## CdSeO<sub>4</sub> in Pmn2<sub>1</sub>
DFT (LDA) results
remark: doubtful: it includes the strain energy of another functional's geometry
heat of formation: -1.06 eV/atom
experiment: CdSeO4 (phase not stated): formation enthalpy -634.12 kJ/mol (298.15 K, solution calorimetry)

## Zr<sub>2</sub>TiNb<sub>2</sub>N<sub>5</sub> in I4mm
DFT-r2SCAN results
heat of formation: -1.59 eV/atom

## Ru<sub>6</sub>NiCu<sub>2</sub>Al<sub>5</sub> in P4mm
PET-OMat-S (machine-learned potential) results
heat of formation: -0.32 eV/atom

## LaAg<sub>2</sub>Sn<sub>2</sub> in I4/mmm
TM results
remark: doubtful: it includes the strain energy of another functional's geometry
heat of formation: -0.51 eV/atom

## Y<sub>2</sub>ScIrGa<sub>3</sub>Ge<sub>2</sub> in Amm2
r2SCAN+SOC results
heat of formation: -0.89 eV/atom

## MgYZn in P-62m
PET-OMAD-S (machine-learned potential) results
heat of formation: -0.29 eV/atom

## TiPdSi in Pnma
DFT-PBEsol results
heat of formation: -0.93 eV/atom

## SiGe<sub>5</sub>C<sub>4</sub> in Cm
DFT-r2SCAN results
heat of formation: 0.35 eV/atom

## HfW<sub>2</sub>TiO<sub>8</sub> in Immm
BEEF-vdW results
remark: doubtful: it includes the strain energy of another functional's geometry
heat of formation: -2.53 eV/atom

## Hf2SnSSe5 in Cm
SCAN+rVV10 results
remark: doubtful: it includes the strain energy of another functional's geometry
heat of formation: -1.09 eV/atom

## B2 DyCd
MACE-MPA-0 (machine-learned potential) results
heat of formation: -0.33 eV/atom

## TiMoSi in P-62m
r2SCAN-L results
remark: doubtful: it includes the strain energy of another functional's geometry
heat of formation: -0.54 eV/atom